Calculated properties

With PBEsol+DMFT, we obtain for B₄FeMnRe₂ (No. 6) a largest lasting moment of a d shell in the paramagnet of 1.615 μB and a largest instantaneous moment of a d shell of 2.400 μB.

Calculations on BeHg₃Te₄ (No. 121) with rVV10 yield a volume of 33 Å³/atom.